DFT results

formula	symmetry	functional	remark	energy of mixing from Hf2PtS2Se4 and Hf2PtS2Te4 in the Cm structure [meV/atom]
Hf2PtS2Te3Se	Cm	PET-OMat-S (machine-learned potential)	doubtful: it includes the strain energy of another functional's geometry	37.99